Computed values

Task: estimate the DFT (r2SCAN) result for an O atom (bonded to 3 In and 1 Ga; 2.26 Å from the defect) at interstitial H (charge -1; as a hydroxyl; nearest metals Zn at 2.5 Å, In at 2.6 Å, In at 2.7 Å, In at 2.7 Å and In at 2.7 Å) in amorphous InGaZnO4 (cooled at 3 K/ps) (remark: not checked against measurements; a learned potential made the glass; metals trap two of the electrons, and in HSE06 such forms are almost never as stable as charge +1; includes a lasting rearrangement of the glass; without the cell's charged background, about 0.2 eV higher per unit of positive charge; with the core hole its sign may differ).
Answer: initial-state O 1s core-level binding energy shift relative to the O average in the defect-free film 0.32 eV and ΔEB(O 1s, initial state) with respect to the same site in the defect-free cell -0.06 eV

Q: What does LAK on r²SCAN geometries give for an O atom (bonded to 4 In; to 3 In without the defect; 2.74 Å from the defect) at interstitial H (charge -1; as H on metal; nearest metals In at 1.8 Å, Zn at 1.9 Å, In at 2.8 Å, Zn at 2.9 Å and In at 2.9 Å) in a-In-Zn-O (cation ratio In:Zn = 5:1) (remark: such values missed their lab check; a learned potential made the glass; usually not the lowest form at this charge)?
A: The oxygen-17 quadrupolar coupling C_Q is 1.13 MHz.